Crystal	Space group	Case	Method	Remark	Result
process e⁻ + Ir(NH2)2 → Ir(NH2) + NH2⁻ (dissociative attachment, gas phase)	-	-	PBE0-D3(BJ)//ωB97X-D3(BJ)	not checked against measurements	Eth (thermochemical, 0 K) 3.10 eV
gas-phase reaction SiCl(CH3)3 + cyclo[CH2SiH2CH2SiH2] → Si(CH3)3(CH2SiH2CH2SiH2Cl)	-	second reactant: a molecular model of a carbosilane ring of two Si; surface modeled: a low-k organosilicate	ωB97X-D3(BJ)	another of the model's groups binds in the highest saddle, which may lie too low	ΔS‡ (298 K, 1 bar, singlet path, vs. separated reactants) -185.9 J/(mol K); ΔZPE‡ (singlet, relative to separated reactants) 9.8 kJ/mol
a-Si3N4 with 4.3 NH2/nm² and 4.3 NH/nm²	-	dimethylbis(methylcyclopentadienyl)hafnium adsorbed on a full inhibitor layer of acetic acid (bound by AcOH + NH2* → C2H3O2* + NH3; 4.3 per nm²), supercell area of 1.16 nm²	transition-state theory on HSE06-D3(BJ)//r2SCAN+rVV10	not checked against measurements; one patch of a glass that a learned potential made; the slab has a lower form; with estimated vibrations	Arrhenius activation energy of molecular desorption at 250 °C 0.87 eV; log10 k_des (k_des in s⁻¹) for desorption of the intact molecule at 150 °C 7.9; log10 k_des (k_des in s⁻¹) for desorption of the intact molecule at 250 °C 10.0; log10 k_des (k_des in s⁻¹) for desorption of the intact molecule at 350 °C 11.3
α-cristobalite SiO2(101) slab with single (Q3) silanols at a coverage of 4.9 nm⁻²	-	Mo atom (in Cl3HMoO; bonded to O and 3 Cl, and to O of the surface) of the adsorbed product of the step O-MoCl4* + H2O → O-MoCl3(OH)* + HCl (earlier: MoCl5 binds at O-H and loses Cl as HCl), adsorption density 0.61 nm⁻²	r2SCAN ΔSCF on r2SCAN+rVV10 geometries	its lab check passed, but had no case like this; its calibration, in a metal, may not carry over; the product may have lower forms; about the mean of a spin-split line; functionals disagree widely; less sure for a transition metal in a compound	EB(Mo 3d5/2) (adsorbate-free surface E_vac = 0, calibrated to one experimental line) 238.38 eV
free pair of neutral antimony atoms	-	ΔE = E_pair − ΣE_atom, lowest electronic state identified	scalar-relativistic MP2	not checked against measurements	interaction energy at a separation of 1.5 Å 35.17 eV; interaction energy at a separation of 1.6 Å 22.67 eV; interaction energy at a separation of 1.8 Å 8.099 eV; interaction energy at a separation of 2 Å 1.232 eV; interaction energy at a separation of 2.2 Å -1.725 eV; interaction energy at a separation of 2.4 Å -2.704 eV
tetragonal PbTiO3(001) thin film (space group P4mm) with palladium (001) top and bottom electrodes shorted together	-	17 cation planes thick, ending in PbO, fcc Pd strained to fit the film, abrupt single-domain model, planes counted from the interface that the polarization points away from	r2SCAN+rVV10	not checked against measurements	out-of-plane polar offset Δz(cation–anion) at cation plane 7 0.40 Å; out-of-plane polar offset Δz(cation–anion) at cation plane 8 0.30 Å; out-of-plane polar offset Δz(cation–anion) at cation plane 9 0.40 Å; out-of-plane polar offset Δz(cation–anion) at cation plane 10 0.30 Å; out-of-plane polar offset Δz(cation–anion) at cation plane 11 0.40 Å; out-of-plane polar offset Δz(cation–anion) at cation plane 12 0.30 Å
2H-molybdenum(IV) sulfide	P63/mmc	C-for-S substitution	DD-RSH-CAM	-	no-phonon line energy for electron trapping by the defect in charge state 0 0.76 eV; reorganization energy for electron capture by the q = 0 defect 0.10 eV; mean energy of the phonons coupled to electron capture by a center of charge 0 55 meV; lower-bound estimate of the Huang–Rhys parameter S for electron trapping in charge state 0 1.7; classical CC-diagram barrier to nonradiative electron trapping by a defect of charge 0 1.16 eV; emission maximum assuming radiative electron capture by a center of charge 0 0.66 eV
clean Mo(110)	-	reaction Ru(EtCp)2 → C14H17Ru* + H* (by C-H scission; Ru(EtCp)2 = bis(ethylcyclopentadienyl)ruthenium) at a full inhibitor layer of 3-hexyne (bound by hexyne → C6H9* + ½ H2; 3.3 per nm²), less one molecule per cell,, lateral cell area 1.54 nm², under 10 Pa of gas	transition-state theory on r2SCAN+rVV10	not checked against measurements; with estimated vibrations	Ea(from adsorbed state, 250 °C) in the Arrhenius rate law 0.38 eV; log10 of the prefactor of the reaction from the adsorbed state in s⁻¹ at 250 °C 12.9; decadic logarithm of the rate coefficient in s⁻¹ for reaction out of the adsorbed state at 250 °C 9.3; log10(k_rev/s⁻¹) at 250 °C 2.1; base-10 logarithm of the reactive sticking coefficient, 250 °C -3.1